DFT results

Compound, Space group, System, Theory, Remark, Top optical phonon [cm⁻¹]
Cs2HgSiSe4, I-4, -, PET-OMAD-S (machine-learned potential), without LO-TO splitting, 396
Nb4Mo3Ir, Pmmm, -, GGA-PBEsol, without LO-TO splitting, 258
PbGe2S2Se, Cmc21, -, HSE, without LO-TO splitting, 315
CaCd2ZnTe4, R3m, -, r²SCAN, without LO-TO splitting, 225
K3NaTe4O10, Pm, -, r2SCAN+D3(BJ), without LO-TO splitting, 834
ZrWAg, P4/nmm, -, GGA-PBEsol, without LO-TO splitting, 210
Ag10InSn, C2/m, -1.5% (001) biaxial strain, r²SCAN, without LO-TO splitting, 161
W2Pt, I4/mcm, on the lattice of W2Co, HSE, without LO-TO splitting, 385